Calculated properties

Calculations on diffusion of silicon in bulk aluminum with DFT (PBEsol) (remark: the same calculation in r2SCAN missed its lab check) yield an energy of the substitutional Si above the most stable state of Si there of 0.00 eV and an energy of the pair of substitutional Si and a vacancy on Al sites above the most stable state of Si there of 0.71 eV.
With r2SCAN meta-GGA, we obtain for diffusion of Si along a Σ9 (114)[11̄0] symmetrical tilt grain boundary in body-centred cubic W (remark: this method missed its lab check) an energy of the substitutional Si above the most stable state of Si there of 0.00 eV, an energy of the pair of substitutional Si and a vacancy on W sites above the most stable state of Si there of 1.86 eV and an energy of the Si interstitial or interstitialcy above the most stable state of Si there of 0.55 eV.